{"compound": "Ba3Mg4La", "space_group": "P4/mmm", "system": "(110) surface, 8.8 Å film", "method": "PBEsol", "electron work function [eV]": 2.72}
{"compound": "Mo3TaSe7Cl", "space_group": "No. 8", "system": "far pair", "method": "HSE06+D3(BJ)", "remark": "doubtful: it includes the strain energy of another functional's geometry", "pair association energy (negative favors association) [eV]": -1.155}
{"compound": "Cd3SSe2", "space_group": "Cc", "system": "(010) surface, 6.4 Å film", "method": "HISS", "E_vac − E_CBM [eV]": 3.73}
{"compound": "NbHfCN(11-20)", "space_group": "No. 156", "system": "6.2 Å film", "method": "LDA", "electronic density of states near the Fermi level (within about 0.2 eV) [states/eV per atom]": 0.591}
{"compound": "BaMg2Sb2", "space_group": "C2/c", "system": "Te substituting for Sb, 1 in 16", "method": "GAM", "calculated maximum gap around the Fermi energy [eV]": 0.730, "calculated energy separation between the highest filled and lowest empty states [eV]": 0.000}
{"compound": "MoWS4", "system": "neutral S antisite on the Mo site in a sheet, 24-atom cell", "method": "PBEsol", "ionization potential [eV]": 5.30}
{"compound": "HgCdSe2", "space_group": "No. 122", "system": "Se-site Bi, 1 in 16", "method": "PBEsol", "calculated energy separation between the highest filled and lowest empty states [eV]": 0.000}
{"compound": "SnRh3Sr2", "space_group": "No. 166", "system": "Sr-site Ba, 1 in 8", "method": "WC", "remark": "doubtful: it includes the strain energy of another functional's geometry", "substitution energy [eV]": 0.32}